Calculated properties

1. Fe3Co4 (space group R3m): PBEsol average DOS within approximately ±0.4 eV of the Fermi level 1.071 states/eV per atom, near-EF spin polarization -62.39 %, largest on-site spin moment 2.598 Bohr magnetons
2. strontium disilicide (space group R-3m), neutral Si vacancy (V_{Si}) (site 1 of 2), periodic cell with 24 atoms: HSE06 average DOS within approximately ±0.4 eV of the Fermi level 0.191 states/eV per atom
3. CaLaAuCu (space group F-43m), neutral Au vacancy (V_{Au}), periodic cell with 32 atoms: r2SCAN average DOS within approximately ±0.4 eV of the Fermi level 0.673 states/eV per atom
4. NbMoCo4 (space group R-3m): HSE12s average DOS within approximately ±0.4 eV of the Fermi level 0.436 states/eV per atom, near-EF spin polarization 12.94 %, largest on-site spin moment 2.284 Bohr magnetons
5. TiMoS3Se (space group R3m), neutral Mo vacancy, 24-atom cell: rev-vdW-DF2 average DOS within approximately ±0.4 eV of the Fermi level 0.510 states/eV per atom
6. Nb2MoRu (space group P4/mmm), neutral Nb-on-Ru antisite defect (Nb_{Ru}), periodic cell with 32 atoms: r2SCAN average DOS within approximately ±0.4 eV of the Fermi level 0.499 states/eV per atom
7. Mg2Rh5AlB2 (space group P4/mbm), N substituting for B, 1 in 8: BEEF-vdW average DOS within approximately ±0.4 eV of the Fermi level 0.275 states/eV per atom
8. Zr3Ir2PdAl3 (space group P-62m): LDA average DOS within approximately ±0.4 eV of the Fermi level 0.431 states/eV per atom
9. Sc3TiFe8 (space group R3m), neutral Fe vacancy (V_{Fe}) (site 4 of 4), periodic cell with 36 atoms: PBEsol (remark: doubtful) average DOS within approximately ±0.4 eV of the Fermi level 0.930 states/eV per atom, near-EF spin polarization -4.72 %, total spin moment ms of the cell 27.94 Bohr magnetons, largest on-site spin moment 1.651 Bohr magnetons
10. Ti5V3Al2N6 (space group P3m1), Mn substituting for V (site 1 of 3), 11.1% Mn: TASK (remark: doubtful: the cells may be in different spin or electronic states, so their differences needn't come from the stated change) average DOS within approximately ±0.4 eV of the Fermi level 0.428 states/eV per atom
11. W6IrCo (space group Pm-3): r2SCAN+rVV10 average DOS within approximately ±0.4 eV of the Fermi level 0.885 states/eV per atom, near-EF spin polarization -5.21 %, largest on-site spin moment 1.712 Bohr magnetons
12. Sr3Fe2SnO9 (space group P-3): TASK average DOS within approximately ±0.4 eV of the Fermi level 0.139 states/eV per atom, near-EF spin polarization 42.52 %, largest on-site spin moment 3.631 Bohr magnetons
13. Sr3Ga2Al2 (space group C2/m), substitutional Zn on the Al site (Zn_{Al}), 1-in-8 replacement: HSE06 average DOS within approximately ±0.4 eV of the Fermi level 0.495 states/eV per atom
14. Fe6B2Si (space group Immm), neutral Fe vacancy (V_{Fe}) (3-fold site), periodic cell with 36 atoms: optB88-vdW average DOS within approximately ±0.4 eV of the Fermi level 1.043 states/eV per atom, near-EF spin polarization -14.35 %, total spin moment ms of the cell 30.37 Bohr magnetons, largest on-site spin moment 1.733 Bohr magnetons
15. PtPdTe3Se, neutral Se vacancy (V_{Se}) in a sheet, periodic cell with 24 atoms: BEEF-vdW average DOS within approximately ±0.4 eV of the Fermi level 0.450 states/eV per atom
16. VCr3 (space group Cmcm): LDA average DOS within approximately ±0.4 eV of the Fermi level 0.642 states/eV per atom